Computed values

Formula & Space group & System & Theory & Remark & Result \\
\hline
reaction CH3C* → CH3* + C* on Si-terminated ZrSi2(021) (axes c < a < b) & - & - & RPBE//rev-vdW-DF2 & not checked against measurements & reaction energy (each species adsorbed separately) -0.34 eV \\
Si-doped tetragonal HfO2 (P42/nmc) with 6.25% of the cation sites substituted & - & coherent with the (111) plane of the polar phase at +1% biaxial strain, in its own most stable orientation, one SQS supercell (Hf30Si2O64) & r2SCAN+rVV10 & this method missed its lab check; the tetragonal cell is distorted, and is tetragonal only on average & energy relative to the polar Pca21 film -16.9 meV per formula unit \\
low-temperature Ni3Sn2 & - & relaxed using the r2SCAN functional, b the shortest axis and c the longest & LAK & - & mean Fermi velocity 4.04 ×10⁵ m/s \\
LaCu4P3 & P4/nmm & r2SCAN structure & r2SCAN + SOC + Boltzmann transport with a constant mean free path & the same calculation in r2SCAN missed its lab check & apparent carrier density from the size of the mean Hall coefficient at 295 K 0.538 ×10²² cm⁻³; Hall mobility at 295 K per nm of mean free path 3.45 cm²/(V s) \\
cubic Si & Fd-3m, no. 227 & under uniaxial tension along [221], all other stress components relaxed & DFT (r2SCAN) & - & distance between the Si-Si neighbours that the load stretches most (at 0% tensile strain) 2.356 Å; distance between the Si-Si neighbours that the load stretches most (at 1% tensile strain) 2.369 Å; distance between the Si-Si neighbours that the load stretches most (at 2.5% tensile strain) 2.389 Å; distance between the Si-Si neighbours that the load stretches most (at 5% tensile strain) 2.426 Å; distance between the Si-Si neighbours that the load stretches most (at 7.5% tensile strain) 2.466 Å; distance between the Si-Si neighbours that the load stretches most (at 10% tensile strain) 2.510 Å \\
TiCpCl adsorbed on Si-terminated C54-TiSi2(111) precovered with 8.8 Si per nm² & - & surface cell area 1.36 nm² & r2SCAN+rVV10//rev-vdW-DF2 & the same calculation in rev-vdW-DF2 missed its lab check on clean surfaces & formation energy (against Ti(s), CH4(g), HCl(g) and H2(g)) 2.62 eV; change in adsorption energy from the clean surface (positive if weaker) -0.16 eV \\
bare Cu(111) & - & F atom (bonded to 3 Cu of the surface; one of 2 alike) of reacted NF3 (split into FN (on Cu) and 2 × F (on Cu)), coverage 1.14 per nm² & PBEsol ΔSCF on r2SCAN+rVV10 geometries & not checked against measurements; other products may be lower & core-level F 1s binding-energy shift (relative to F bonded to N in gaseous NF3, after adding the adsorbate-free surface's work function) -6.77 eV \\
elementary step BHF* + * → BH* + F* on Ir(211) & - & - & harmonic transition-state theory on RPBE//rev-vdW-DF2 & - & log10 of the forward rate constant in s⁻¹ (200 °C) 1.2; log10 of the forward rate constant in s⁻¹ (300 °C) 3.0; log10 of the forward rate constant in s⁻¹ (400 °C) 4.4; log10 of the backward rate constant in s⁻¹ (300 °C, per site at unit coverages) 3.2 \\
fcc Rh(110) slab with a clean, flat surface & - & slab supercell with a 123 Å² surface area per side & DFT (r2SCAN) & not checked against measurements & fraction of reflected electrons that keep their in-plane wavevector 1; fraction of electrons reflected into another band 0.25 \\
wurtzite GaN alloyed with Sc at 58.3% of the cation sites & - & fully relaxed, single Sc28Ga20N48 SQS & DFT (LDA) & not checked against measurements & static permittivity perpendicular to c (at fixed strain) 12.12; static permittivity along c (at fixed strain) 25.57 \\
Pbcn-phase HfO2 supercell with 12.5 Y and 6.25 Ge substituents per 100 cation sites and 3.12 charge-compensating vacancies per 100 O sites & - & fully relaxed, single Hf26Y4Ge2O62 SQS & DFT-PBEsol & not checked against measurements & energy relative to the polar Pca21 phase 103.8 meV per formula unit \\
amorphous InZnO_x (In/Zn = 1/5) & - & O atom (bonded to 1 In and 3 Zn at 1.88 to 2.22 Å), pristine structure from quench run 1 & HSE06 on r2SCAN geometries & such values missed their lab check; a learned potential made the glass & quadrupole coupling C_Q of ¹⁷O 5.51 MHz \\
a-InGaZnO4 (cooling rate 3 K/ps) & - & Ga atom (bonded to 4 O; 3.27 Å from the defect) at an O vacancy holding one H (charge +1; as H on metal; the missing O was bonded to 2 Ga and 1 Zn; nearest metals Ga at 1.8 Å, Ga at 2.0 Å, Zn at 2.7 Å, Zn at 2.9 Å and Zn at 3.2 Å) & DFT (r2SCAN) & not checked against measurements; a learned potential made the glass; without the cell's charged background, about 0.2 eV higher per unit of positive charge; with the core hole its sign may differ & initial-state Ga 1s binding-energy shift (relative to its element's mean in the defect-free film) 0.05 eV; initial-state Ga 1s binding-energy shift (relative to the same atom without the defect) 0.04 eV \\
bare wurtzite ZnO(10-10) & - & recoil ejection of O from the surface, PKA: outermost O with 3 O–Zn bonds to the surface, E_PKA = 7.07 eV, direction: outward normal, cell: 1.34 nm², temperature: 0 K, one trajectory & r2SCAN molecular dynamics & - & force pulling the O back (at 5.95 fs) 3.21 eV/Å; force pulling the O back (at 12.71 fs) 4.47 eV/Å; force pulling the O back (at 19.88 fs) 3.22 eV/Å; force pulling the O back (at 30.82 fs) 1.32 eV/Å; force pulling the O back (at 43.82 fs) 0.91 eV/Å; force pulling the O back (at 61.75 fs) 0.49 eV/Å \\
gaseous HCNH & - & name: iminomethyl radical & binary-encounter-Bethe (BEB) theory on Hartree-Fock orbitals with an ωB97M-V threshold & not checked against measurements & electron energy at the peak of the ionization cross section 79 eV \\
amorphous SiO2 film surface with an areal OH density of 4.1/nm² & - & (cyclopentadienyl)tris(dimethylamido)hafnium adsorbed on a full inhibitor layer of trimethoxy(phenyl)silane (bound by SiPh(OMe)3 + H* → SiC8H11O2* + CH4O; 2.1 per nm²), less one molecule per cell,, 1.45 nm² periodic slab, gas held at 10 Pa & transition-state theory on r2SCAN+rVV10 & not checked against measurements; one patch of a glass that a learned potential made; the reference layer relaxed to a lower form; the slab has a lower form; with estimated vibrations & log10 of the equilibrium fractional coverage by the intact molecule, ignoring reactions (250 °C) -5.7 \\
two-atom system of uncharged Cu and Os in free space & - & lowest electronic state found, relative to the separated-atom limit & scalar-relativistic ωB97M-V & not checked against measurements; lacks spin-orbit coupling, which matters here & interaction energy (1 Å apart) 152.2 eV; interaction energy (1.1 Å apart) 93.34 eV; interaction energy (1.2 Å apart) 57.81 eV; interaction energy (1.3 Å apart) 36.06 eV; interaction energy (1.4 Å apart) 22.66 eV; interaction energy (1.5 Å apart) 14.31 eV \\
bare Mo(110) & - & reaction MoOF4 → MoOF3* + F* at a full inhibitor layer of aniline (bound by aniline → C6H6N* + ½ H2; 2.6 per nm²), 1.54 nm² cell & r2SCAN+rVV10 & not checked against measurements; the inhibitors move aside, over an unknown barrier; the top may be a constrained point on the way into the layer & transition-state energy (relative to the separated reactants) -0.62 eV \\
F impurity at the coincidence-matched Cu(111)/Ta(110) (bcc) heterointerface & - & substituting for Cu on the interface plane, one solute atom per 0.78 nm², matched at 14:10 surface cells, rotated by 10.2°, Ta strained by 3.1% and -2.7% & DFT (r2SCAN) & not checked against measurements; an idealized interface, with no sites tried inside the Ta; the solute relaxes over 1 Å off that site & segregation energy from a substitutional site in bulk Cu (negative if bound) -1.31 eV \\
β-Si3N4(0001) with 6.0 NH2 and 6.0 NH per nm² & - & band of the twist of NH2 bonded to two Si (mixed with the Mo-N stretch of N bonded to Mo and Si; Si-N stretch of N bonded to Mo and Si; the lower in wavenumber of 2 such; one mode per cell) at the reacting site after the step N-H* + MoF6 → N-MoF5* + HF, 1.5 nm² cell & DFT-PBEsol & such values missed their lab check in r2SCAN+rVV10; the product may have lower forms & harmonic wavenumber 1070 cm-1 \\
hexagonal InP & P6_3mc, no. 186 & prism-plane stacking fault with (11-20) fault plane, rigid-body shift (1/2)[1-101] & HSE06 on r2SCAN geometries & not checked against measurements & fault energy 386 mJ/m² \\
tetragonal PbTiO3 & P4mm & Na on Ti's site, with the pure elements as reservoirs & r2SCAN with HSE06 band edges & not checked against measurements & formation energy with Fermi level in mid gap 5.67 eV; most stable charge with Fermi level in mid gap -3 e \\
am-Al2O3 with a surface OH concentration of 7.2 per nm² & - & surface O atom (bonded to O and 2 Al; 2.3 Å below the adsorbate-free surface's top heavy atom) beside reacted F2 (split into 2 × F (on Al)), 0.90 nm⁻² coverage & r2SCAN ΔSCF on r2SCAN+rVV10 geometries & its lab check passed, but had no case like this; one small patch, and a learned potential made the glass; the surface is metastable, as it has a lower form; other products may be lower & initial-state part of the O 1s shift (relative to the substrate's own line) 2.55 eV \\
borophosphosilicate glass (Si28B6P4O75, B:P:Si = 3:2:14) & - & reaction B-O + HCl → B-Cl + H-O of one molecule with one B-O bond, site-averaged over 3 representative bonds & rev-vdW-DF2 on r2SCAN+rVV10 geometries & barely checked against measurements; the glass is a bond-switching model; probably about 0.2 eV too low, to judge by coupled cluster on molecules; at some sites the attacked bond doesn't fully break & transition-state energy (relative to the free gas and the empty glass) 1.42 eV; activation barrier (from the molecule's lowest state beside the bond) 1.49 eV \\
NH2/H-terminated AlN(10-10) (one NH2 on each surface Al, one H on each surface N) & - & gain peak (mostly the antisymmetric N-C stretch of CH3 bonded to N) in the infrared difference spectrum (after less before, reacting groups only, field normal to the surface, 20 cm-1 line width) of the step N-H* + Hf(NMe2)4 → N-Hf(NMe2)3* + HNMe2, cell area 0.9 nm² & r2SCAN+rVV10 & noisy force constants; the product may have lower forms & harmonic wavenumber 1163 cm-1 \\
CO* → C* + O* on the Si-terminated (10-12) surface of TaSi2 & - & - & harmonic transition-state theory on optB88-vdW//rev-vdW-DF2 & the same calculation in rev-vdW-DF2 missed its lab check on barriers; the surface itself rearranges & log10 of the backward rate constant in s⁻¹ (300 °C, per site at unit coverages) -5.4 \\
NiAl & Pm-3m & Zn on Ni's site & DFT (r2SCAN) & - & relaxation volume (216-site supercell) 4.8 Å³; distance from the defect atom to the nearest Al atom 2.56 Å; Bader charge of the Zn defect atom -1.06 e \\
NH3* on Al-terminated θ-CuAl2(001) & - & - & detailed balance with unit sticking on optB88-vdW//rev-vdW-DF2 & the same calculation in rev-vdW-DF2 missed its lab check on binding energies & log10 of the desorption rate constant in s⁻¹ (200 °C) 6.7; log10 of the desorption rate constant in s⁻¹ (300 °C) 8.2; log10 of the desorption rate constant in s⁻¹ (400 °C) 9.2 \\
one He atom on free-standing pristine monolayer 1H-MoS2 & - & in its physisorption well & HSE06-D3(BJ) on r2SCAN+rVV10 geometries & - & calculated gap between the filled and empty levels at Γ (in a periodic sheet of 81 atoms) 2.17 eV \\
bare bixbyite-type In2O3(111) & - & top In atom (originally bonded to 5 O) carrying 1 acac (the surface has 1 H on its O atoms), 1.78 nm² surface cell & r2SCAN+rVV10 & a state may be metastable & Bader charge of the In atom 1.94 e; total Bader charge of the ligands -0.76 e; outward displacement of the In atom 0.03 Å; length of the In atom's shortest bond to the surface 2.08 Å; number of the In atom's remaining bonds to the surface 5 \\
amorphous InZnO_x (In/Zn = 1/1) & - & In atom (bonded to 6 O at 2.14 to 2.32 Å), pristine structure from quench run 1 & HSE06 on r2SCAN geometries & such values missed their lab check, which had only other elements; a learned potential made the glass & quadrupole coupling C_Q of ¹¹⁵In 25 MHz \\
IrAl & Pm-3m & P migration by the interstitial mechanism, under 1 bar of P2, as if the solution stayed dilute and no compound formed & r2SCAN + harmonic transition-state theory & not checked against measurements; the real crystal is probably full of vacancies, unlike this ideal one; the small cell strains the interstitial, raising its energy; the small cell strains the saddle, raising its energy & log10 of the permeability in atoms/(m s) (100 °C) -72.6; log10 of the permeability in atoms/(m s) (400 °C) -32.4; log10 of the permeability in atoms/(m s) (800 °C) -13.7 \\